First-principles data

- Sc5Cu4Al (space group P4/mmm): r²SCAN mean atomic volume 17.5 Å³ per atom
- C6Al2Cl10N2S4 (space group P-1): HSE06+D3 calculated minimum direct energy gap 1.510 eV
- NbPt2 (space group Fd-3m): HSE E_form -0.35 eV/atom
- Co4Pt4Ni (space group I4/mmm): EAM (force field) mean atomic volume 12.6 Å³ per atom
- MoVSSe3 (space group P3m1): rev-vdW-DF2 E_form -0.66 eV/atom
- Ca2Fe2Cu (space group Immm): GGA-PBEsol (remark: not the ground state) E_form 0.29 eV/atom
- PbIn2Se2Te2 (space group I-4m2): r²SCAN theoretical density 6.451 g/cm3, mean NN distance 2.720 angstrom, length of lattice vector a 6.289 angstrom, c 11.06 angstrom, average distance from the Pb site to its 6 nearest neighbors 3.075 angstrom
- MoW2Se3Te3 (space group P3m1): SG4 calculated E_gap 0.00 eV
- galena (PbS), under biaxial strain of +1% in the (110) plane: r²SCAN theoretical density 7.360 g/cm3, mean NN distance 2.991 angstrom, smallest first-neighbour distance of sulfur 2.991 angstrom, longest S–X distance (X = first-shell neighbor) 3.017 angstrom, ε_⊥ (normal to the (110) plane) -0.748 %; vs expt.: unstrained PbS (galena, Fm-3m): density = 7.6 g/cm³
- Lu2O3 (space group Cmcm): TPSS calculated minimum direct energy gap 2.762 eV; vs expt.: Lu2O3 (Ia-3): band gap = 5.5 eV
- MnTiF6 (space group Fm-3m): r²SCAN arithmetic mean of the Voigt and Reuss shear moduli 31.72 GPa, Young's modulus (Voigt–Reuss–Hill average) 84.38 GPa, C11 191.5 GPa, C12 28.31 GPa, C44 14.76 GPa, maximum site-projected spin moment 4.598 μB
- ZrTiTe4 (space group P2/m), -2% uniaxial strain parallel to [001]: rev-vdW-DF2 mean atomic volume 27.8 Å³ per atom
- CdLa2MnO6 (space group R3), R3 ordering, 71% unlike pairs: HSE mean atomic volume 13.6 Å³ per atom
- Cr4BC (space group P4/mbm): r²SCAN C33 510.8 GPa, C44 177.7 GPa, Poisson's ratio (Hill) 0.270, longitudinal wave velocity of the polycrystalline aggregate 8.911 km/s, speed of sound (shear waves, polycrystal) 5.003 km/s, Debye characteristic temperature from elastic data 796.3 K
- Fe3Al (space group Fm-3m), -2% biaxial strain in the (111) plane: PBEsol+DMFT calculated E_gap 0.00 eV; vs expt.: unstrained Fe3Al (Fm-3m): band gap = 0 eV (metallic, no gap)
- Ir2CuAl4 (space group R-3m), +1% biaxial strain in the (0001) plane: rMS-RPBEl calculated E_gap 0.00 eV
- S8O (space group Pca2_1), under 8 GPa: rev-vdW-DF2 hole effective mass (harmonic mean over directions) 1.128 m_0
- HgS (space group R3m): HISS CBM effective mass 0.08 m_0; vs expt.: HgS (sphalerite, F-43m): electron mass = 0.045 m_e
- Tl4SnSe8 (space group R3m), -0.75% uniaxial strain parallel to [0001]: r²SCAN strain energy 0.268 meV atom⁻¹, uniaxial tensile stress (negative in compression) -0.370 GPa
- CdBiAsO5 (space group P-1), under biaxial strain of -3% in the (001) plane: r²SCAN calculated E_gap 3.52 eV
- CrC (space group Fm-3m): r²SCAN (remark: doubtful) mean atomic volume 8.9 Å³ per atom
- HgZnS2 (space group P6_3mc): r²SCAN mean atomic volume 22.6 Å³ per atom
- Sc5SnTe4 (space group I4/m): GGA-PBEsol E_form -1.09 eV/atom
- NaLa2TlTe4 (space group P2/m): vdW-DF-cx (remark: doubtful) CBM effective mass 0.58 m_0